Calculated properties

Calculations on NbNi$_{2}$O$_{5}$ [P2, no. 3] with r2SCAN+U yield a D$_{calc}$ of 5.57 g/cm^3 and an energy relative to the most stable decomposition products of 38 meV atom⁻¹. With r2SCAN meta-GGA, we obtain for CuScO [P-1] (no spin) a D$_{calc}$ of 5.28 g/cm^3, a cohesive energy per atom of 5.75 eV per atom and an electronic DOS g(E$_{F}$) of 0.225 per eV per atom. With r2SCAN+rVV10, we obtain for AlGa$_{2}$InO$_{6}$ [R3, no. 146] a D$_{calc}$ of 6.31 g/cm^3, an energy relative to the most stable decomposition products of 50 meV atom⁻¹ and a cohesive energy per atom of 5.30 eV per atom. With r2SCAN meta-GGA, we obtain for Mo$_{2}$ThInN$_{5}$ [Pm, no. 6] a D$_{calc}$ of 8.76 g/cm^3, an energy relative to the most stable decomposition products of 137 meV atom⁻¹, a cohesive energy per atom of 5.57 eV per atom and an electronic DOS g(E$_{F}$) of 0.11 per eV per atom.